{"compound": "rhombohedral BiAlO3", "space_group": "R3c", "method": "r2SCANh", "theoretical band gap [eV]": 4.14}
{"compound": "CdAlAsSe", "space_group": "R3m", "system": "on the lattice of ZnAlAsSe", "method": "r²SCAN", "mean nearest-neighbor separation [Å]": 2.393, "average distance from the Cd site to its 4 nearest neighbors [Å]": 2.541}
{"compound": "In3Al2P4Sb", "space_group": "Imm2", "system": "-1.6% [100] uniaxial strain", "method": "r²SCAN", "cell volume per atom [Å^3/atom]": 25.0}
{"compound": "MgAu5", "space_group": "P-62m", "method": "r²SCAN", "min. optical phonon freq. at Γ (imag. as negative) [cm⁻¹]": 50.00}
{"compound": "YScAlN3", "space_group": "P3m1", "method": "PET-OMat-S (machine-learned potential)", "elastic stiffness c44 [GPa]": 110.3, "VRH Poisson's ratio": 0.259, "polycrystalline longitudinal sound velocity [km s⁻¹]": 8.204, "transverse wave speed c_T in a polycrystalline solid [km s⁻¹]": 4.679, "elastic Debye temperature θ_D [K]": 685.2}
{"compound": "Cu2ZnSiS4", "space_group": "Pmn21", "system": "+1.5% uniaxial strain along [001]", "method": "r²SCAN", "elastic strain energy [meV/atom]": 1.866, "uniaxial stress (tension positive) [GPa]": 2.229}
{"compound": "BePbSb2", "space_group": "I-42d", "method": "SCAN", "formation energy per atom [eV/atom]": 0.06}
{"compound": "Sc2TiO5", "space_group": "Cmcm", "method": "PET-OMat-S (machine-learned potential)", "min. optical phonon freq. at Γ (imag. as negative) [cm⁻¹]": 97.93, "mean κ_lat (T = 300 K) [W m⁻¹ K⁻¹]": 6.824, "orientation-averaged phonon thermal conductivity at 300 K for isotopically pure material [W m⁻¹ K⁻¹]": 6.832}
{"compound": "Ca2Sn3O8", "space_group": "C2/m", "system": "+1% [010] uniaxial strain", "method": "DD-r2SCANH", "theoretical band gap [eV]": 5.73}
{"compound": "MgScGa", "space_group": "P63/mmc", "method": "PET-OMat-S (machine-learned potential)", "elastic stiffness c44 [GPa]": 33.66, "VRH Poisson's ratio": 0.249, "polycrystalline longitudinal sound velocity [km s⁻¹]": 5.500, "transverse wave speed c_T in a polycrystalline solid [km s⁻¹]": 3.181, "elastic Debye temperature θ_D [K]": 390.1}
{"compound": "Al4BAs3Sb2", "space_group": "R3m", "system": "at a pressure of 0.5 GPa", "method": "r²SCAN", "volume change [%]": -0.722}
{"compound": "CdHg2Zn2S5", "space_group": "I-4m2", "method": "HSE", "theoretical min. direct gap [eV]": 1.570}
{"compound": "AgAlSiSe4", "space_group": "I-4", "system": "+1% [001] uniaxial strain", "method": "SCAN", "theoretical band gap [eV]": 2.25}
{"compound": "chromium(III) nitride", "space_group": "P-62m", "method": "GGA-PBEsol", "theoretical band gap [eV]": 0.00}
{"compound": "CaWSe4", "space_group": "I41/a", "method": "GGA-PBEsol", "elastic Debye temperature θ_D [K]": 149.2}
{"compound": "ScHfZr3", "space_group": "Cm", "method": "HSE", "cell volume per atom [Å^3/atom]": 23.4}